formula	symmetry	system	theory	density of states within about 0.4 eV of the Fermi energy [states/eV per atom]
NbTi3Zr3N7	Cm, no. 8	carbon-for-nitrogen substitution (site 1 of 7), on 1 of 21 sublattice sites	hybrid DFT (HSE06)	0.300